Within DFT (r2SCAN), tetragonal Be2SrPAs [I4mm] (remark: without LO-TO splitting) is found to have a highest optical phonon frequency at Γ of 557 cm^-1. HfV2N3 [P-6m2] was studied in DFT (r2SCAN), where its calculated VBM–CBM gap equals 0.00 eV. Within DFT (LDA), cubic TaLi3Te4 [P-43m] (remark: doubtful: it includes the strain energy of another functional's geometry) is found to have an E_form of -0.56 eV atom⁻¹. Within DFT-PBEsol, monoclinic Y6Si3TeS2 [C2/m] is found to have an E_form of -1.35 eV atom⁻¹. orthorhombic Tl2KNaBr4 [Cmmm] was studied in LAK, where its E_form equals -1.59 eV atom⁻¹. orthorhombic ordered SrS0.25Se0.75 [Pmmm] was studied in PET-MAD-S 1.6+D3(BJ) (machine-learned potential), where its lowest zone-center optical phonon frequency (negative if imaginary) equals 71.38 cm^-1, its average lattice thermal conductivity at 300 K equals 9.371 W/(m·K) and its κ_l,avg (300 K, no isotope scattering) equals 9.618 W/(m·K). Within hybrid DFT (HSE06), tetragonal Ga2AlGe [P4/mmm] is found to have an atomic volume of 17.9 Å³ per atom. orthorhombic Mg2SrO3 [Immm] was studied in SevenNet-0 (machine-learned potential), where its E_form equals -2.67 eV atom⁻¹.